rev-vdW-DF2 predicts that a Nb(CH3)3Cl2 adsorbate on Si-terminated NbSi2(10-12) bearing 9.8 H atoms nm⁻² (simulation cell of 1.53 nm² in the surface plane) (remark: this method missed its lab check on clean surfaces; the layer rearranges into a higher form than its reference, and a lower one may exist) has an adsorption energy ΔE_ads (exothermic negative) of -1.09 eV and a ΔE_ads relative to the clean surface (positive = weaker adsorption) of 0.63 eV.